At the r2SCAN+rVV10 level, the reaction Si-O + HCl → Si-Cl + H-O of one molecule with one Si-O bond in Si30C10O55H30 model of organosilicate glass (SiCOH) with a methyl-to-silicon ratio of 1:3 (transition state of the attack on Si with 3 O and 1 C neighbours, at one 1.65 Å bond chosen for a low-lying TS, the departing O joined to 2 Si at 122° to the bond) (remark: the glass is a bond-switching model) shows a distance between the attacked Si and the leaving O of 1.94 Å, an internuclear distance r between the attacked silicon and the chlorine of the attacking molecule of 2.32 Å, a r(Cl_mol···H_transferred) of 2.09 Å and a distance between the leaving O and the transferred H of 0.98 Å.

According to r2SCAN+rVV10, the reaction Si-O + H2S → Si-SH + H-O of one molecule with one Si-O bond in organosilicate glass (SiCOH) with two methyl groups to three Si (modelled as Si27C18O45H54) (at one 1.63 Å bond picked for a low transition state, with the attacked Si bonded to 4 O, and the leaving O to 2 Si at an angle of 126° to the bond, with the molecule beside it, before it reacts) (remark: the glass is a bond-switching model) has a distance between the attacked Si and the leaving O of 1.63 Å, an internuclear distance r between the attacked silicon and the sulfur of the attacking molecule of 3.98 Å, a r(S_mol···H_transferred) of 1.34 Å and a distance between the leaving O and the transferred H of 2.37 Å.

According to r2SCAN+rVV10, the reaction Si-O + HF → Si-F + H-O of one molecule with one Si-O bond in Si22C22O33H66 supercell representing low-k OSG (SiCOH) with one terminal methyl per Si (representative site, bond length 1.63 Å, first shell of attacked Si: 3 O + 1 C, first shell of leaving O: 2 Si at 133° to the bond, product-state value) (remark: the glass is a bond-switching model) has a distance between the attacked Si and the leaving O of 3.26 Å, an internuclear distance r between the attacked silicon and the fluorine of the attacking molecule of 1.60 Å, a r(F_mol···H_transferred) of 2.97 Å and a distance between the leaving O and the transferred H of 0.97 Å.

At the r2SCAN+rVV10 level, the reaction Si-O + H2 → Si-H + H-O of one molecule with one Si-O bond in phosphosilicate glass with one P to eight Si (modelled as Si32P4O74) (at one 1.63 Å bond picked as typical, with the attacked Si bonded to 4 O, and the leaving O to 2 Si at an angle of 130° to the bond, in the product) (remark: the glass is a bond-switching model) shows a distance between the attacked Si and the leaving O of 3.34 Å, an interatomic distance from the attacked Si center to the attacking H of the reacting molecule of 1.45 Å, a H(attacking)–H(transferred) distance of 2.41 Å and a distance between the leaving O and the transferred H of 0.96 Å.

At the r2SCAN+rVV10 level, the reaction Si-O + HCl → Si-Cl + H-O of one molecule with one Si-O bond in amorphous Si-O-C network in which 9% of the atoms are C and none are H (model stoichiometry Si42C10O64) (one 1.7 Å bond screened for a low transition-state energy, first shell of attacked Si: 3 O and 1 C, of leaving O: 2 Si at 125° from the bond, results at the product geometry) (remark: the glass is a bond-switching model) shows a distance between the attacked Si and the leaving O of 3.41 Å, an internuclear distance r between the attacked silicon and the chlorine of the attacking molecule of 2.05 Å, a r(Cl_mol···H_transferred) of 2.49 Å and a distance between the leaving O and the transferred H of 0.97 Å.

At the r2SCAN+rVV10 level, the reaction Si-O + H2O → Si-OH + H-O of one molecule with one Si-O bond in amorphous Hf2Si2O5N2 (at one 1.59 Å bond picked as typical, with the attacked Si bonded to 3 O and 1 N, and the leaving O to 2 Si at an angle of 171° to the bond, in the product) (remark: a learned potential made the glass; other bonds change too; the attacked bond doesn't fully break) shows a distance between the attacked Si and the leaving O of 1.85 Å, an internuclear distance r between the attacked silicon and the oxygen of the attacking molecule of 1.86 Å, a r(O_mol···H_transferred) of 3.39 Å and a distance between the leaving O and the transferred H of 1.01 Å.

At the r2SCAN+rVV10 level, the reaction Si-O + H2 → Si-H + H-O of one molecule with one Si-O bond in amorphous SiOCN with 11% H (modelled as Si40O40N18C10H14) (at one 1.66 Å bond picked for a low product, with the attacked Si bonded to 2 O, 1 N and 1 C, and the leaving O to 2 Si at an angle of 172° to the bond, in the product) (remark: the glass is a bond-switching model) shows a distance between the attacked Si and the leaving O of 3.17 Å, an interatomic distance from the attacked Si center to the attacking H of the reacting molecule of 1.47 Å, a H(attacking)–H(transferred) distance of 2.52 Å and a distance between the leaving O and the transferred H of 0.98 Å.

At the r2SCAN+rVV10 level, the reaction Si-O + H2O → Si-OH + H-O of one molecule with one Si-O bond in fluorosilicate glass (SiOF) with 7% F (modelled as Si36F8O68) (at one 1.63 Å bond picked as typical, with the attacked Si bonded to 4 O, and the leaving O to 2 Si at an angle of 130° to the bond, with the molecule beside it, before it reacts) (remark: the glass is a bond-switching model) shows a distance between the attacked Si and the leaving O of 1.64 Å, an internuclear distance r between the attacked silicon and the oxygen of the attacking molecule of 3.51 Å, a r(O_mol···H_transferred) of 0.97 Å and a distance between the leaving O and the transferred H of 1.88 Å.

According to r2SCAN+rVV10, the reaction Si-O + NH3 → Si-NH2 + H-O of one molecule with one Si-O bond in Al2SiO5 in non-crystalline form (after reaction at one typical site with bond length 1.61 Å, attacked Si bound to 4 O, leaving O bound to 1 Si and 1 Al with a bond angle of 150°) (remark: a learned potential made the glass; other bonds change too; the attacked bond doesn't fully break) has a distance between the attacked Si and the leaving O of 1.82 Å, an internuclear distance r between the attacked silicon and the nitrogen of the attacking molecule of 1.92 Å, a r(N_mol···H_transferred) of 3.27 Å and a distance between the leaving O and the transferred H of 1.00 Å.

At the r2SCAN+rVV10 level, the reaction Si-O + NH3 → Si-NH2 + H-O of one molecule with one Si-O bond in MgSiO3 in non-crystalline form (at one 1.61 Å bond picked as typical, with the attacked Si bonded to 4 O, and the leaving O to 1 Si and 3 Mg at angles of 82°, 99° and 113° to the bond, with the molecule beside it, before it reacts) (remark: a learned potential made the glass; other bonds change too) shows a distance between the attacked Si and the leaving O of 1.61 Å, an internuclear distance r between the attacked silicon and the nitrogen of the attacking molecule of 2.92 Å, a r(N_mol···H_transferred) of 1.02 Å and a distance between the leaving O and the transferred H of 2.28 Å.

At the r2SCAN+rVV10 level, the reaction Si-O + H2O → Si-OH + H-O of one molecule with one Si-O bond in normal-density SiO2 continuous random network generated by bond switching (molecule alongside, prior to cleavage of one 1.62 Å bond chosen for its low-lying saddle point, between the attacked Si (bonded to 4 O) and the leaving O (bonded to 2 Si, angle at O 122°)) (remark: the glass is a bond-switching model) shows a distance between the attacked Si and the leaving O of 1.65 Å, an internuclear distance r between the attacked silicon and the oxygen of the attacking molecule of 2.03 Å, a r(O_mol···H_transferred) of 0.98 Å and a distance between the leaving O and the transferred H of 2.13 Å.

According to r2SCAN+rVV10, the reaction Si-O + NH3 → Si-NH2 + H-O of one molecule with one Si-O bond in carbon-bridged OSG (SiCOH) with bridging CH2:O = 1:3 (model Si32C16O48H32) (product state for one 1.62 Å Si–O bond chosen for a low-energy transition state, attacked Si bonded to 4 O, leaving O bonded to 2 Si with a bond angle of 162°) (remark: the glass is a bond-switching model) has a distance between the attacked Si and the leaving O of 3.04 Å, an internuclear distance r between the attacked silicon and the nitrogen of the attacking molecule of 1.69 Å, a r(N_mol···H_transferred) of 3.38 Å and a distance between the leaving O and the transferred H of 0.97 Å.

At the r2SCAN+rVV10 level, the reaction Si-O + H2O → Si-OH + H-O of one molecule with one Si-O bond in HfSiO4 in non-crystalline form (at one 1.65 Å bond picked for a low transition state, with the attacked Si bonded to 4 O, and the leaving O to 1 Si and 2 Hf at angles of 102° and 127° to the bond, with the molecule beside it, before it reacts) (remark: a learned potential made the glass; other bonds change too) shows a distance between the attacked Si and the leaving O of 1.64 Å, an internuclear distance r between the attacked silicon and the oxygen of the attacking molecule of 2.90 Å, a r(O_mol···H_transferred) of 0.98 Å and a distance between the leaving O and the transferred H of 2.03 Å.

According to r2SCAN+rVV10, the reaction Si-O + HF → Si-F + H-O of one molecule with one Si-O bond in SiOₓ (amorphous, x = 1.5, cell formula Si44O66) (at one 1.65 Å bond picked for a low transition state, with the attacked Si bonded to 3 O and 1 Si, and the leaving O to 2 Si at an angle of 136° to the bond, with the molecule beside it, before it reacts) (remark: the glass is a bond-switching model) has a distance between the attacked Si and the leaving O of 1.67 Å, an internuclear distance r between the attacked silicon and the fluorine of the attacking molecule of 3.84 Å, a r(F_mol···H_transferred) of 0.95 Å and a distance between the leaving O and the transferred H of 1.73 Å.

At the r2SCAN+rVV10 level, the reaction Si-O + HCl → Si-Cl + H-O of one molecule with one Si-O bond in Si2N2O in non-crystalline form (pre-reaction complex at one representative 1.6 Å Si–O bond, attacked Si coordinated by 3 O and 1 N, leaving O by 2 Si, Si–O–Si angle 145°) (remark: a learned potential made the glass) shows a distance between the attacked Si and the leaving O of 1.61 Å, an internuclear distance r between the attacked silicon and the chlorine of the attacking molecule of 3.17 Å, a r(Cl_mol···H_transferred) of 1.30 Å and a distance between the leaving O and the transferred H of 2.63 Å.

According to r2SCAN+rVV10, the reaction Si-O + H2O → Si-OH + H-O of one molecule with one Si-O bond in Na2Si2O5 in non-crystalline form (at one 1.56 Å bond picked as typical, with the attacked Si bonded to 4 O, and the leaving O to 1 Si and 3 Na at angles of 112°, 113° and 144° to the bond, in the product) (remark: a learned potential made the glass; other bonds change too; the attacked bond doesn't fully break) has a distance between the attacked Si and the leaving O of 1.73 Å, an internuclear distance r between the attacked silicon and the oxygen of the attacking molecule of 1.72 Å, a r(O_mol···H_transferred) of 2.31 Å and a distance between the leaving O and the transferred H of 1.00 Å.

According to r2SCAN+rVV10, the reaction Si-O + HCl → Si-Cl + H-O of one molecule with one Si-O bond in SiO2 (amorphous, Si:OH = 6:1, model formula Si36O75H6) (transition state of the reaction at one 1.64 Å bond chosen for a low-energy saddle point, where the Si under attack has 4 O neighbours and the leaving O has 2 Si, its other bond lying at 125° to this one) (remark: the glass is a bond-switching model; the highest of 2 saddles; a higher saddle may lie on the way) has a distance between the attacked Si and the leaving O of 1.76 Å, an internuclear distance r between the attacked silicon and the chlorine of the attacking molecule of 2.55 Å, a r(Cl_mol···H_transferred) of 1.90 Å and a distance between the leaving O and the transferred H of 1.02 Å.

At the r2SCAN+rVV10 level, the reaction Si-O + HF → Si-F + H-O of one molecule with one Si-O bond in SiOₓ (amorphous, x = 1.75, cell formula Si40O70) (at one 1.63 Å bond picked for a low product, with the attacked Si bonded to 4 O, and the leaving O to 2 Si at an angle of 139° to the bond, with the molecule beside it, before it reacts) (remark: the glass is a bond-switching model) shows a distance between the attacked Si and the leaving O of 1.63 Å, an internuclear distance r between the attacked silicon and the fluorine of the attacking molecule of 4.39 Å, a r(F_mol···H_transferred) of 0.95 Å and a distance between the leaving O and the transferred H of 4.07 Å.

At the r2SCAN+rVV10 level, the reaction Si-O + NH3 → Si-NH2 + H-O of one molecule with one Si-O bond in borophosphosilicate glass with three B and two P to 14 Si (modelled as Si28B6P4O75) (at one 1.63 Å bond picked for a low transition state, with the attacked Si bonded to 4 O, and the leaving O to 1 P and 1 Si at an angle of 151° to the bond, with the molecule beside it, before it reacts) (remark: the glass is a bond-switching model) shows a distance between the attacked Si and the leaving O of 1.78 Å, an internuclear distance r between the attacked silicon and the nitrogen of the attacking molecule of 1.93 Å, a r(N_mol···H_transferred) of 1.04 Å and a distance between the leaving O and the transferred H of 2.46 Å.

At the r2SCAN+rVV10 level, the reaction Si-O + H2O → Si-OH + H-O of one molecule with one Si-O bond in borosilicate glass with four B to 15 Si (modelled as Si30B8O72) (at one 1.62 Å bond picked for a low transition state, with the attacked Si bonded to 4 O, and the leaving O to 2 Si at an angle of 149° to the bond, with the molecule beside it, before it reacts) (remark: the glass is a bond-switching model) shows a distance between the attacked Si and the leaving O of 1.63 Å, an internuclear distance r between the attacked silicon and the oxygen of the attacking molecule of 3.34 Å, a r(O_mol···H_transferred) of 0.97 Å and a distance between the leaving O and the transferred H of 2.92 Å.